DFT results

formula  symmetry  method  result
Au5Pd6Y  Cmmm  DFT-r2SCAN  spectral reflectance R(λ) at 450 nm 53 %; spectral reflectance R(λ) at 550 nm 54 %; spectral reflectance R(λ) at 633 nm 56 %; spectral reflectance R(λ) at 650 nm 56 %
Rh4Pt3SrO12  Im-3  DFT-HSE06  max abs(m) in Pt atomic spheres 0.34 μB
CsCaIrCl6  P312  r2SCAN+rVV10  average Cs Bader charge 0.90 e; average Ca Bader charge 1.59 e; average Ir Bader charge 1.06 e; average Cl Bader charge -0.59 e
AuCaSi  C2/m  DFT-r2SCAN  DOS at E_F 0.34 per eV per atom